DFT results

hexagonal PtMg3 in P63cm (cell and coordinates from the r²SCAN meta-GGA) was studied in HSE06 + Boltzmann transport with a constant mean free path (remark: the same calculation in r2SCAN missed its lab check; may not be converged), where its apparent carrier density from the size of the mean Hall coefficient at 295 K equals 12.9 ×10²² cm⁻³ and its Hall mobility at 295 K per nm of mean free path equals 0.350 cm²/(V s).